{"formula": "In3NAs2", "sg": "Imm2, #44", "case": "(100) face, d_slab = 8.0 Å", "xc": "PBE+D3(BJ)", "remark": "doubtful: it includes the strain energy of another functional's geometry", "surface energy [J/m²]": 0.69}
{"formula": "Mg2ZnCd5O8", "sg": "Pm, #6", "xc": "r2SCAN", "density [g/cm³]": 5.725, "mean distance to the nearest neighbour [Å]": 2.057, "lattice constant a [Å]": 6.026, "lattice constant b [Å]": 3.416, "lattice constant c [Å]": 11.47, "β of the conventional cell [°]": 99.11}
{"formula": "ordered Ga0.6Al0.4Sb", "sg": "R3m, #160", "case": "(11-20) face, d_slab = 4.3 Å", "xc": "PBE", "electron affinity [eV]": 3.81}
{"formula": "Ti3CN2", "sg": "I4/mmm, #139", "case": "neutral vacancy on the carbon sublattice, 30 atoms per supercell", "xc": "r2SCAN", "mean outward shift of the defect site's first shell of neighbours [Å]": 0.098, "largest shift of a host atom [Å]": 0.146}
{"formula": "FeNiB2", "sg": "Pmn21, #31", "case": "(100) face, d_slab = 6.1 Å", "xc": "RPBE", "remark": "doubtful: it includes the strain energy of another functional's geometry", "surface energy [J/m²]": 2.86}
{"formula": "TiTaAl4", "sg": "Amm2, #38", "case": "niobium dopant on a tantalum site, 1 in every 6 substituted", "xc": "PBE", "substitution energy [eV]": -0.35}
{"formula": "ordered Si1.5Ge0.5C", "sg": "Imm2, #44", "case": "(100) face, d_slab = 4.8 Å", "xc": "PBE", "work function [eV]": 5.05}
{"formula": "SnGe2SiO8", "sg": "P-1, #2", "xc": "WC", "formation energy [eV per atom]": -1.92}